| Compound | Space group | System | Method | Result |
|---|---|---|---|---|
| PtAg3Cu4 | No. 25 | (100)-plane biaxial strain: +1.5% | GGA-PBEsol | cell volume per atom 14.0 Å³ per atom |
| HfPt2Se4Te2 | No. 8 | - | rev-vdW-DF2 | cell volume per atom 24.2 Å³ per atom |
| Pd2Cu3In3 | No. 189 | - | MGGAC | electronic density of states near the Fermi level (within about 0.2 eV) 0.200 states/eV per atom |
| AlPSiS | P3m1 | - | PET-OMAD-S+D3(BJ) (machine-learned potential) | enthalpy of formation -0.52 eV/atom |